DFT results

Compound; System; Theory; Remark; Size of the quadrupole coupling C_Q of ⁷¹Ga (mean over 14 sites where that is Ga) [MHz]; Size of the quadrupole coupling C_Q of ⁷¹Ga (lowest of 14 sites where that is Ga) [MHz]; Size of the quadrupole coupling C_Q of ⁷¹Ga (highest of 14 sites where that is Ga) [MHz]; Scatter (1σ) of the size of the quadrupole coupling C_Q of ⁷¹Ga (over 14 sites where that is Ga) [MHz]; Size of the quadrupole coupling C_Q of ⁷¹Ga (mean over the 7 sites where it's bonded to 4 O) [MHz]; Size of the quadrupole coupling C_Q of ⁷¹Ga (mean over the 4 sites where it's bonded to 5 O) [MHz]
amorphous indium-gallium oxide (2:1 In:Ga); metal atom (of those within 4 Å) whose 1s level changes most at interstitial H (charge +1); r2SCAN; "such values missed their lab check; a learned potential made the glass; some sites include a lasting rearrangement of the glass"; 21.1; 14.5; 27.1; 3.9; 18.9; 22.5